r²SCAN+rVV10 predicts that initially bare C-type (bixbyite) In2O3(111) after HBr adsorption to a surface coverage of 5.1 per square nanometer (A = 1.78 nm² per surface cell) (remark: a rebuilt layer, which a real surface needn't reach; from a provisional projection) has a mean ICOHP in the starting surface of the oxygen–indium back bonds that remain intact, surface O subsequently bonded to 1 added H of -4.06 eV and a mean ICOHP per intact O–In back bond in the modified surface, surface O carrying 1 added H of -3.02 eV.
r²SCAN+rVV10 predicts that the previously adsorbate-free (110) face of InP loaded with 8.2 HBr per square nanometer (A = 1.47 nm² per surface cell) (remark: a rebuilt layer, which a real surface needn't reach; from a provisional projection) has a mean ICOHP in the starting surface of the phosphorus–indium back bonds that remain intact, surface P subsequently bonded to 1 added H of -4.49 eV and a mean ICOHP per intact P–In back bond in the modified surface, surface P carrying 1 added H of -4.50 eV.